formula, symmetry, case, method, remark, result, experimental value
ordered Cd₀.₅Zn₀.₅Te, R3m, "neutral Zn_Te defect (next to 1 Cd and 3 Zn), biaxially strained by -3% in the (0001) plane ({111} in cubic notation), cell of 28 atoms", PBE0@PBE, -, theoretical largest energy gap near the Fermi level 1.383 eV; theoretical gap between the highest occupied and lowest unoccupied levels 1.383 eV, -
CaInAlS₄, Cmcm, "neutral Hᵢ defect, 28-atom simulation cell", rev-vdW-DF2, -, theoretical largest energy gap near the Fermi level 0.844 eV; theoretical gap between the highest occupied and lowest unoccupied levels 0.000 eV, -
SnGe4O9, C2, "neutral Cu interstitial, 28-atom cell", DD-r2SCANH, doubtful, theoretical largest energy gap near the Fermi level 1.917 eV, -
AgZnGaS₃, Cm, -, hybrid DFT (HSE06), -, theoretical largest energy gap near the Fermi level 1.884 eV; theoretical gap between the highest occupied and lowest unoccupied levels 1.884 eV, -
KAcSeTe, R3m, "Cl_Se defect, on 1 of 7 sublattice sites", DFT-PBEsol, -, theoretical largest energy gap near the Fermi level 1.860 eV; theoretical gap between the highest occupied and lowest unoccupied levels 0.000 eV, -
GaAl₂P₃, P2₁, "Zn_Ga defect, on 1 of 4 sublattice sites", MGGAC, -, theoretical largest energy gap near the Fermi level 2.424 eV; theoretical gap between the highest occupied and lowest unoccupied levels 0.000 eV, -
ordered ZnS₀.₆₂₅Te₀.₃₇₅, Cm, -, hybrid DFT (HSE06), -, theoretical largest energy gap near the Fermi level 1.774 eV; theoretical gap between the highest occupied and lowest unoccupied levels 1.774 eV, -
γ-Mg₂SiO₄, -, -, hybrid DFT (HSE06), -, theoretical largest energy gap near the Fermi level 6.989 eV; theoretical gap between the highest occupied and lowest unoccupied levels 6.989 eV, "Mg2SiO4 (forsterite, Pnma): band gap 8.8 eV (298 K, approximate value)"
TaNb3O10, P1, "S substituting for O (site 2 of 10), 1 in 20", DFT-PBEsol, doubtful: it relaxed to a cell whose proportions differ from the given one's by over 8%, theoretical largest energy gap near the Fermi level 1.255 eV; theoretical gap between the highest occupied and lowest unoccupied levels 1.255 eV, -
ordered Sn₀.₁₂₅Ge₀.₂₅Si₀.₆₂₅, P4̄2m, "Ga_Sn defect, on 1 of 4 sublattice sites", hybrid DFT (HSE06), -, theoretical largest energy gap near the Fermi level 0.684 eV; theoretical gap between the highest occupied and lowest unoccupied levels 0.000 eV, -
WSi₂O₆, C2/c, "Mo_W defect, on 1 of 4 sublattice sites", SCAN, -, theoretical largest energy gap near the Fermi level 1.675 eV; theoretical gap between the highest occupied and lowest unoccupied levels 0.453 eV, -
CaMnGe₂O₇, C2, "neutral Arᵢ defect, 33-atom simulation cell", hybrid DFT (HSE06), "doubtful: the cell, or its vacuum, may be too small for this result", theoretical largest energy gap near the Fermi level 2.875 eV; theoretical gap between the highest occupied and lowest unoccupied levels 2.875 eV, -